Computed values

Crystal  Symmetry  Method  Atomic volume [Å³ per atom]
Cu2Na3SbO6  C2/m  r²SCAN  11
Ga4Cu2NiCa  R-3m  r²SCAN  16
CrSbSe4  C2/m  r2SCAN+rVV10  24
In4PtPd3Ba2  P-4m2  r²SCAN  25
Pt4ZrCa2Ge3  P-4m2  r²SCAN  19
AlAu4Mg2La  R-3m  r²SCAN  20
SnPtSb  P2/m  r²SCAN  24
AuIr2B2  I4/mmm  r²SCAN  12
GaIr2CaAs  P4/nmm  r²SCAN  18
Zn2PdCa6  Immm  r²SCAN  30
MgCu8Ga3  P3m1  r²SCAN  13
AuAgLi2I4  I-42m  r2SCAN+rVV10  33